Simulation summary

| Crystal | Symmetry | Method | Result |
|---|---|---|---|
| Ti3AlC4 (titanium aluminum carbide) | #221 | r²SCAN | elongation of the equilibrium crystal habit 1; degree of flatness of the equilibrium particle shape 1; relative area of the most exposed facet family in the Wulff construction 93 %; area-averaged γ of the equilibrium crystal shape (ECS) 1.661 J/m2; energy of formation for a particle 5 nanometres in size -0.400 eV atom⁻¹; Wadell sphericity of the Wulff polyhedron 0.83 |
| BeHf6N4 | C2/m | r²SCAN | shear modulus G 136 GPa; E 335 GPa |